Computed values

Cd₄PbTe₅ (R-3m, no. 166) by r2SCAN -> mean atomic volume 29.3 Å3/atom